We ran DFT (r2SCAN) on Ba2RuH5 in I4mm and found that its magnetic moment is 0.10 μB/atom. We ran DD-r²SCANH with spin-orbit coupling on Pb2ZrTiO6 in R3m and found that its theoretical Eg is 4.11 eV. We ran phonons alone in PBEsol, at 300 K on LaThSi2 in Cmcm and found that its electron mean free path at 300 K is 6.8 nm. We ran DFT (r2SCAN) on La3Ru2Ge3 in Cmcm and found that its ΔEf is -0.73 eV/atom. We ran r²SCAN+rVV10 on TiTeSe in P-3m1 and found that its theoretical Eg is 0.00 eV. When HgBO2 in C2 is calculated with hybrid DFT (HSE06), the average volume per atom is 17.9 Å^3/atom. We ran DFT (r2SCAN) on MgRuB4 in Cmmm and found that its highest Γ-point phonon frequency without LO–TO splitting is 1024 1/cm, its minimum optical vibrational frequency is 178 1/cm and its RMS phonon frequency is 545 1/cm. When K2TeS2 in Cmc21 is calculated with r²SCAN+rVV10, the D_calc is 3.13 g/cm^3, the energy above the convex hull of competing phases is -27 meV/atom and the atomisation energy per atom is 3.08 eV/atom.